LAK on r²SCAN geometries run on amorphous Ga2O3, O atom (bonded to 3 Ga; 3.00 Å from the defect) at interstitial H (charge +1; as a hydroxyl; nearest metals Ga at 2.3 Å, Ga at 2.4 Å, Ga at 2.7 Å, Ga at 2.7 Å and Ga at 3.0 Å) (remark: such values missed their lab check; a learned potential made the glass) finished: quadrupole coupling C_Q of ¹⁷O = 4.11 MHz
r2SCAN run on β-Si₃N₄, Taᵢ, μ_tot(q = -1) = 0 μB, μ_tot(q = -2) = 1 μB, q = -1 in a metastable atomic configuration (remark: one charge is never the lowest (negative U); a lower electronic state was found; the same atoms are lower as another defect; such values missed their lab check) finished: emission width at 0 K (electron capture at charge -1) = 0.48 eV, emission width at 0 K (hole capture at charge -2) = 0.49 eV
RPBE run on ruthenium grain-boundary diffusion along the CSL Σ5 (210)[001] symmetric tilt boundary in face-centred cubic rhodium (remark: the same calculation in r2SCAN missed its lab check) finished: migration barrier of the pair of substitutional Ru and a vacancy on Rh sites (along [1-20]) = 1.32 eV, migration barrier of the Ru interstitial or interstitialcy (along [001]) = 0.89 eV, migration barrier of the Ru interstitial or interstitialcy (along [1-20]) = 1.07 eV
r2SCAN run on amorphous Ga-Zn oxide (Ga:Zn = 5:1), Zn atom (bonded to 4 O; 3.81 Å from the defect) at an O vacancy (charge +2; the missing O was bonded to 3 Ga; nearest metals Ga at 2.0 Å, Ga at 2.2 Å, Ga at 2.2 Å, Ga at 3.1 Å and Ga at 3.6 Å) (remark: not checked against measurements; a learned potential made the glass; without the cell's charged background, about 0.2 eV higher per unit of positive charge; with the core hole its sign may differ) finished: initial-state Zn 1s binding-energy shift (relative to its element's mean in the defect-free film) = 0.26 eV, initial-state Zn 1s binding-energy shift (relative to the same atom without the defect) = -0.13 eV
r2SCAN run on LiTaO₃(10-11) surface [R3c], LiNbO₃-type, slab thickness 16.9 Å, relaxation in 1×1 periodicity, corrugated cleavage interlocking by 0.60 Å, O outermost on each face (remark: may depend on the slab's thickness; the slab may have begun to change phase, so it may depend on the thickness; may be a surface state) finished: depth of the highest filled level below the vacuum level (the lower of its 2 distinct values) = 4.53 eV, depth of the highest filled level below the vacuum level (the higher of its 2 distinct values) = 5.96 eV
PBEsol ΔSCF on r²SCAN+rVV10 geometries run on silicon (100) surface (2×1) whose dimers each carry one hydrogen atom and one OH group, with all the groups on the same side of the row, surface O atom (bonded to H and Si, and to Ti of the adsorbate; donating an H bond to O; level with the adsorbate-free surface's top heavy atom) beside intact adsorbed TiBr4, 0.85 nm⁻² coverage (remark: its lab check passed, but had no case like this; the surface is metastable, as it has a lower form) finished: core-level O 1s binding energy (from the vacuum level of the adsorbate-free surface, calibrated to one measured line) = 536.97 eV
HSE06 ΔSCF run on Al2O3 on Ge(001), Ge atom (bonded to 1 F at 1.77 Å, 1 O at 1.89 Å and 2 Ge at 2.45 to 2.54 Å; bonded to the added F; 0.1 Å into the amorphous Al2O3 from the interface) at a Ge dangling bond (backed by three Ge) with added F (charge 0; 0.4 Å into the amorphous Al2O3 from the interface) in a stack (remark: atoms' shifts narrowly missed their lab check; one small model of the interface; the defect has rebonded away from its first site) finished: core-level Ge 2p binding-energy shift (relative to the same atom without the defect) = 0.82 eV
TASK on r²SCAN geometries run on AlAs (F-43m) with Si on 6.25% of the As sites (1.4×10²¹ cm⁻³), periodic array of neutral dopants, at the undoped r2SCAN lattice, no spin-orbit coupling (remark: not checked against measurements) finished: Fermi level below the valence band edge (undoped host with as many holes in jellium) = 0.231 eV
PBE0-D3(BJ) on r²SCAN+rVV10 geometries run on amorphous phase of GeS₂, one H2O molecule (remark: not checked against measurements; a learned potential made the glass) finished: solution energy at the lowest site (from the free gas, negative if bound, median over 5 cells) = -0.62 eV
rev-vdW-DF2 run on reaction Ir(C2H4)2(acac)* → Ir(CH3C(O)CC(CH3)O)(C2H4)2* + H* on Ir(211) precovered with 7.7 O per nm², 1.82 nm² cell, acac: acetylacetonate finished: C-H distance in the transition state (breaking bond) = 1.56 Å, magnitude of the transition state's imaginary frequency (rigid slab) = 832 cm-1, net Bader charge on the adsorbate in the transition state = 0.59 e, zero-point correction to the forward barrier = -0.18 eV
LAK on r²SCAN geometries run on amorphous indium gallium zinc oxide with an atomic ratio of In:Ga:Zn = 3:2:1, In atom (bonded to 6 O; 3.80 Å from the defect) at interstitial H (charge +1; as a hydroxyl; nearest metals Zn at 2.3 Å, Ga at 2.4 Å, In at 2.6 Å, Ga at 3.0 Å and In at 3.0 Å) (remark: such values missed their lab check, which had only other elements; a learned potential made the glass) finished: quadrupole coupling C_Q of ¹¹⁵In = 356 MHz
r²SCAN+rVV10//rev-vdW-DF2 run on CoCp(CO)2 adsorbed on Si-terminated CoSi2(111) precovered with 6.1 Co per nm², slab area 1.49 × 10⁻¹⁴ cm² per cell (remark: the same calculation in rev-vdW-DF2 missed its lab check on clean surfaces; may include the slab's own magnetism; an adsorbed state may be short-lived; it may split as it lands) finished: adsorption energy (negative if bound) = -2.96 eV, change in adsorption energy from the clean surface (positive if weaker) = -1.33 eV
r²SCAN on HSE06 geometries run on rutile TiO2 [P42/mnm], Ni on Ti's site, charge -2, spin 1, about D2h symmetry, nucleus: Ti with 6 O at 1.87 to 2.01 Å, 2.9 Å from the atom with the most spin, mean of 2 alike (remark: not checked against measurements) finished: quadrupole coupling eQVzz/h of ⁴⁷Ti = 20.1 MHz
optB86b-vdW on r²SCAN geometries run on Ni₂Al₃ [P-3m1], vanadium diffusing by the vacancy mechanism, Ni-site substitutional–vacancy pair, vacancy also on the Ni site (remark: the same calculation in r2SCAN missed its lab check; an upper bound) finished: activation energy of diffusion at a fixed vacancy concentration = 1.60 eV
DD-r²SCAN run on 4H-SiC [P63mc], interstitial C next to interstitial H, net spin 1 μB at charge 0 and 0 μB at charge -1, in a metastable form at charge -1 (remark: such values missed their lab check) finished: vertical emission energy if radiative (electron capture at charge 0) = 0.25 eV, vertical photoionization energy (electron release from charge -1) = 0.95 eV, vertical emission energy if radiative (hole capture at charge -1) = 2.56 eV, vertical photoionization energy (hole release from charge 0) = 3.26 eV
r²SCAN + T-matrix and Boltzmann transport run on C [Fd-3m], Cr_C, charge state +1, 1 unpaired electron, free-carrier scattering neglected (remark: this method missed its lab check on dopants that give free carriers; leaves out scattering by the defect's spin or reorientation; rough, as its electronic state depends on the k-points; sensitive to a small gap between the defect's levels) finished: threshold defect concentration (lowering the lattice thermal conductivity at 300 K by 10%) = 1e+18 cm⁻³, threshold defect concentration (lowering the lattice thermal conductivity at 300 K by 50%) = 1.6e+19 cm⁻³